First-principles data

a free-standing (010) film of 6 cation layers cut from polar orthorhombic (Pca21) HfO2, polar axis c, with 1 NH3 taken up on each face per 26 Å² cell / PBEsol on r2SCAN+rVV10 geometries (remark: not checked against measurements; the bare film is only metastable) / energy change from the bare film (per NH3 taken up, negative if favorable) -1.591 eV